Computed values

VMoGeSi3 (No. 38) was studied in PET-OMat-S (machine-learned potential), where its E_f equals -0.34 eV atom⁻¹.